Simulation summary

* HgGeS₃ in P1̄: r2SCAN+rVV10 energy above hull 15 meV/atom, cohesive energy 3.13 eV/atom, density 5.16 g/cm³, formation energy with spin-orbit coupling -0.324 eV/atom
* YZn₃As₃ in Pnma: r2SCAN shifted to the HSE06 gap refractive index at 589 nm (along a) 5.25, refractive index at 589 nm (along b) 4.33, refractive index at 589 nm (along c) 4.69
* Nb₃SiS₆ in P6₃22: r²SCAN states at the Fermi level 0.27 per eV per atom
* BaGa in Pnma: r²SCAN volume 35.1 Å³ per atom